Computed values

Task: estimate the Stillinger-Weber (force field) result for ordered Cd0.8Zn0.2S0.2Te0.8 (space group R3m).
Answer: mean atomic volume 30.9 Å³/atom